First-principles data

* Mg23ON15H (P1): r2SCANh magnetic moment per atom 0.00 μB per atom
* B₂Nb (C2/m): DFT-r2SCAN D_calc 6.52 g cm⁻³, cohesive energy (E_coh) 6.85 eV per atom, DOS at the Fermi level 0.276 per eV per atom; vs experiment: B2Nb (hexagonal, P6/mmm): cohesive energy 7.05 eV per atom (atomization energy from thermochemical data at 298 K); B2Nb (ε, hexagonal, P6/mmm): density 7 g/cm³ (theoretical density from lattice)
* MgO₅Si₂ (C2/c): DFT-r2SCAN shear modulus 61 GPa, E 153 GPa
* Be₄SSe₃ (Pmn2₁): DFT-r2SCAN magnetic moment per atom 0.00 μB per atom
* Al₂LiSc₃ (Fd3̄m), Nᵢ defect: DFT-r2SCAN N-induced change in net cell magnetic moment (one atom added) -1.29 μB
* (101̄2)-oriented Cu₈MgSc₃ surface (P3m1): DFT-r2SCAN surface energy 1.57 J/m^2
* Ni₂ThY₂ (Immm): DFT-r2SCAN magnetic moment per atom 0.00 μB per atom
* (100)-oriented half-Heusler FeSbTi surface: DFT-r2SCAN work function 3.31 eV
* Mg₁₀Sb₂Te₇ (C2): the study of doping limits (r2SCAN+rVV10, against HSE06's band edges) VBM-referenced Fermi energy at the hole-doping limit 0.87 eV, depth of the n-type pinning level below the bottom of the conduction band 1.12 eV, min(n-type doping limit below CBM, p-type doping limit above VBM) 0.87 eV
* RbV4O10 (P21/m), (001) surface: DFT-r2SCAN surface energy 0.11 J/m^2
* (111)-oriented Bi₈O₄₈RhSc₆Sr₁₆Tl surface (P1̄): DFT-r2SCAN (remark: may be polar) surface energy 1.20 J/m^2
* (001)-oriented O₄UZn surface (Imma): DFT-r2SCAN surface energy 0.53 J/m^2
* B₄C₄CaLi₂ (P2/c): DFT-HSE06 computed Eg^dir 1.37 eV
* TlNdS2 (R-3m): DD-RSH-CAM (remark: 4f levels left out) computed DD-RSH-CAM minimum direct gap minus fundamental gap 0.85 eV
* O₂₈Ru₈Sr₅ (P1̄): DFT-r2SCAN volume per atom 14.1 Å3/atom
* Fe₄Ge₂Si₂Zr₃ (Immm): DFT-r2SCAN D_calc 6.96 g cm⁻³, energy relative to competing phases 10 meV atom⁻¹, cohesive energy (E_coh) 5.38 eV per atom, DOS at the Fermi level 0.51 per eV per atom